First-principles data

optB88-vdW run on ordered In0.25Ga0.25Al0.5N (Cm), neutral N antisite on the Ga site, 32-atom cell, from the pure elements (remark: doubtful: it includes the strain energy of another functional's geometry) finished: defect formation enthalpy ΔHf = 6.14 eV